With DFT-r2SCAN, we obtain for an O atom (bonded to 2 In, 1 Ga and 1 Zn; 2.94 Å from the defect) at interstitial H (charge -1; as a hydroxyl; nearest metals Zn at 2.4 Å, Zn at 2.6 Å, In at 2.8 Å, In at 2.8 Å and In at 2.9 Å) in am-InGaZnO4 (remark: not checked against measurements; a learned potential made the glass; it may ionize in a larger cell; metals trap two of the electrons, and in HSE06 such forms are almost never as stable as charge +1; without the cell's charged background, about 0.2 eV higher per unit of positive charge; with the core hole its sign may differ) an initial-state O 1s binding energy relative to the average for oxygen in the defect-free film of 0.18 eV and an initial-state contribution to the O 1s binding energy shift, referenced to the same atom with no defect present of -0.20 eV. Calculations on the reactant complex for HfI4 + Si(OOH)(OSiH3)3 → Hf(OOSi(OSiH3)3)I3 + HI in the gas phase (singlet; second reactant: a molecular model of a hydroperoxide; surface modeled: silica) with ωB97M-V//ωB97X-D3(BJ) (remark: not checked against measurements) yield a relative enthalpy at 298 K (vs. separated reactants) of -85.7 kJ mol⁻¹. Calculations on the reaction CCHCHCHCC* → CHCHCHC* + C2* on Si-terminated tetragonal WSi2(112) with RPBE//rev-vdW-DF2 (remark: not checked against measurements) yield a surface reaction energy ΔE, each adsorbate in its own cell of 0.83 eV. With r2SCAN+rVV10, we obtain for a 4-atom Ru cluster on Ru(0001) (lowest form found, unreacted with the surface) (remark: this method missed its lab check; a larger cell may hold a lower, longer shape) an energy gain per atom on clustering of isolated adatoms (positive if clustering is favorable) of 0.37 eV, a detachment energy of one atom to an isolated adatom of 0.50 eV, a ΔE per atom relative to bulk metal of 1.03 eV, a per-atom atomisation energy of the adsorbed cluster into gas-phase atoms, leaving the clean slab of 5.64 eV and a fragmentation energy into adsorbed clusters of 2 and 2 atoms of 1.03 eV. With PBEsol ΔSCF on r2SCAN+rVV10 geometries, we obtain for a C atom (bonded to H and 2 C, and to Si of the surface) of intact adsorbed pyrrole on pristine C54 TiSi2(001) (at a coverage of 0.64/nm²) (remark: its lab check passed, but had no case like this; the thin slab distorts; the surface is metastable, as it has a lower form) a C 1s binding energy (referenced to the Fermi level, calibrated to one measured line) of 284.70 eV. Calculations on the Ta(CH3)2NCl2(a) → Ta(CH3)2Cl2(a) + N(a) step on an ε-TaN(10-11) slab terminated by N with RPBE//rev-vdW-DF2 (remark: a lower path, on which other bonds change too, may exist; the barrier may be too low, as DFT didn't follow the whole path) yield a transition-state energy relative to the adsorbed reactant of 1.63 eV. Calculations on the N_O defect in a-In-Ga-Zn-O with a cation ratio of In:Ga:Zn = 3:1:2 (O site, defect-free cell: d(O–Ga) = 1.88 Å, d(O–Zn) = 1.98 Å, d(O–In) = 2.11, 2.27 Å) with DFT-HSE06 (remark: a learned potential made the glass; not checked against measurements, and a related check on crystals missed; a single hole may be bound too weakly; one site in one model; may include the glass's own relaxation; a lower form of another sort isn't counted) yield a U_eff of -1.01 eV. Calculations on F-modified α-Al2O3(0001) with 15.3 nm⁻² bridge-bonded F, after 2:1 F-for-O substitution of 2.2 O nm⁻² (cell area 1.37 nm²) with r2SCAN+rVV10 (remark: a rebuilt layer, which a real surface needn't reach; from a provisional projection) yield an ICOHP(F-Al), mean for added F bonded to 2 Al of -4.99 eV and an avg. F-Al bond order from ICOBI, added F on 2 Al of 0.36. With optB88-vdW//rev-vdW-DF2, we obtain for the loss of one H atom from adsorbed H2O to the Mo(111) surface, leaving OH* and H* (remark: the same calculation in rev-vdW-DF2 missed its lab check) a transition-state energy relative to the adsorbed reactant of 0.47 eV and an E_a,app (from the gas-phase reactant) of -0.30 eV. With ωB97M-V/SMD//B3LYP-D4, we obtain for the aqueous cleavage of the Si-N bond of Si(OH)3-NHSi(CH3)3 (a cluster model of SiCN) by water (3 further explicit waters, in pure water, associative path) (remark: this method missed its lab check) a ΔE_elec of the reactant complex vs. separated reactants of -48.2 kJ mol⁻¹, an electronic energy of TS1 (Si–O bond formation and 2 H transfers) relative to the separated reactants of 20.9 kJ mol⁻¹, an electronic energy of the intermediate adduct with respect to the isolated reactants of -50.6 kJ mol⁻¹, a ΔE(TS2, Si–N cleavage) relative to separated reactants of -31.0 kJ mol⁻¹ and an electronic energy change from the isolated reactants to the product complex of -75.2 kJ mol⁻¹. Calculations on the pristine W(110) surface (cell area 0.85 nm²) with RPBE//r2SCAN+rVV10 yield an electronic work function of 4.64 eV. With DFT-r2SCAN, we obtain for an O atom (bonded to 2 In, 1 Ga and 1 Zn; to 3 In and 1 Ga without the defect; 2.75 Å from the defect) at interstitial H (charge -1; as a hydroxyl; nearest metals Zn at 2.4 Å, Ga at 2.5 Å, In at 2.7 Å, In at 2.7 Å and In at 2.7 Å) in amorphous In-Ga-Zn oxide (In:Ga:Zn = 2:1:3) (remark: not checked against measurements; a learned potential made the glass; metals trap two of the electrons, and in HSE06 such forms are almost never as stable as charge +1; includes a lasting rearrangement of the glass; without the cell's charged background, about 0.2 eV higher per unit of positive charge; with the core hole its sign may differ) an initial-state O 1s binding energy relative to the average for oxygen in the defect-free film of -0.53 eV and an initial-state contribution to the O 1s binding energy shift, referenced to the same atom with no defect present of -0.31 eV. Calculations on the reaction Ru(dmbd)(CO)2* + H2 → Ru(dmbd)(CO)2(H2) (which leaves the surface) on amorphous Si3N4 with 4.3 NH2 and 4.3 NH per nm², carrying the product of Ru(dmbd)(CO)3 → Ru(dmbd)(CO)2* + CO (supercell area of 1.16 nm²) with r2SCAN+rVV10 (remark: one patch of a glass that a learned potential made; the slab has a lower form) yield a Ru–H separation at the saddle point for the bond that forms of 2.25 angstrom, a Ru–N separation at the saddle point for the bond that breaks of 3.33 angstrom, a lower bound on ν_imag of the transition state of 140 cm^-1 and a ZPE correction to E_TS (reference: separated reactants) of 0.03 eV. Calculations on a Si-for-N substitution (Si_N) in wurtzite GaN (spin state with total moment 1 μB for defect charge 0 and 0 μB for defect charge -1) with DD-r2SCAN (remark: such barriers missed their lab check, and real ones can be far lower) yield an E_b,n (classical, CC diagram, q = 0 before capture) of 0.52 eV, a Marcus barrier for conduction-band electron capture by the 0 charge state of 0.61 eV and a Marcus barrier for hole capture in charge state -1 of 0.96 eV. With DFT (LDA), we obtain for (Be, Ge)-codoped w-AlN with Be on 25% and Ge on 25% of cation sites (single-domain, fully relaxed Al24Be12Ge12N48 supercell, one special quasi-random structure) (remark: not checked against measurements) an elastic tensor component C11 of 386 GPa, an elastic tensor component C12 of 127 GPa, an elastic tensor component C13 of 99 GPa, an elastic tensor component C33 of 397 GPa and an elastic tensor component C44 of 113 GPa. Calculations on the reaction Ti(CH3CH(CH2)CH3)CpCl2* → Ti(CH3C(CH2)CH3)CpCl2* + H* on Al-terminated Al3Ti(110) with harmonic transition-state theory on r2SCAN+rVV10//rev-vdW-DF2 (remark: the same calculation in rev-vdW-DF2 missed its lab check on barriers; the barrier may be too low, as DFT didn't follow the whole path) yield a log10 of the forward rate coefficient in s⁻¹ at 200 °C of 5.5, a log10 of the forward rate coefficient in s⁻¹ at 300 °C of 6.8, a log10 of the forward rate coefficient in s⁻¹ at 400 °C of 7.7 and a log10 of the reverse rate constant in s⁻¹ at 300 °C, per site at unit coverages of 10.3.